Computed values

With r2SCAN, we obtain for the Pt host with V solute at T = 750 K a free energy of solute segregation to grain boundaries of 0.026 eV, a solute segregation energy at the strongest trapping site of -0.273 eV and a volume misfit of the solute atom of -2.55 Å³.